First-principles data

Formula  Symmetry  System  Functional  Remark  Surface formation energy [J m⁻²]
AlRbTe2 (110)  I4/mcm  -  r²SCAN+rVV10  -  0.28
TaSb3O8 (10-2)  Pc  -  r²SCAN  -  0.92
CaSrN (01-18)  R3m  -  r²SCAN  -  0.63
Sb2AsTe  R-3m  (10-17) surface  r²SCAN+rVV10  perhaps lowered by a distortion  0.33
PbAuSm (10-11)  P6_3/mmc  -  r²SCAN  perhaps lowered by a distortion  0.65
NdNi2Ge2  I4/mmm  (103) surface, no spin  r²SCAN  -  1.18
GaZnAgTe3 (112)  Cm  -  r²SCAN  -  0.29
NbMoB  Cmcm  (130) surface  r²SCAN  -  3.50